## InGaTe2 (space group R-3m)
r2SCAN meta-GGA results
D(E) averaged from about 0.4 eV below to about 0.4 eV above E_F: 0.408 states/eV per atom

## tungsten silicide (WSi2), film, in (110) orientation,, ca. 11 Å thick, outermost tungsten exchanged for niobium
DFT (PBE) results
WF: 3.5 eV

## Sc3B5As8 (space group Pm), C at the As position (C(As)) (site 8 of 8), 1/16 substitution
DFT (PBEsol) results
lattice constant a: 5.639 Å
b: 3.327 Å
c lattice constant: 13.92 Å
mean dopant–neighbour distance over the 2 closest atoms: 1.573 Å
lattice volume change on a per-atom basis: -1.586 %

## GeBi2Te4 (space group R-3m), sheet, 1 layer
DFT-LDA results
IP: 5.3 eV